compound  space group  case  theory  a-axis lattice constant [angstrom]  c lattice constant [angstrom]  mass per unit volume [g/cm³]  mean nearest-neighbour (NN) spacing [angstrom]  shortest center-to-vertex distance in the Te coordination polyhedron [angstrom]  distance from Te to its farthest first-shell neighbor [angstrom]  experimental value
wurtzite ZnTe  P6$_3$mc  +0.5% isotropic strain within the (0001) plane  PBE  4.381  7.157  5.386  2.683  2.683  2.683  unstrained ZnTe (cubic, F-43m): density = 5.636 g/cm³ (single crystal, 298 K); unstrained ZnTe (hexagonal high-temperature form, P63mc): a = 4.31, c = 7.09 Å (high-temperature form, above 430 C)